Calculated properties

At the rSCAN level, Li2GeSSe2 in Cmc2_1 (remark: doubtful: it includes the strain energy of another functional's geometry) shows a formation energy of -0.93 eV per atom.